compound & symmetry & functional & enthalpy of formation [eV/atom] \\
\hline
Sn2Rh4YLa & P-6m2 & r²SCAN & -0.77 \\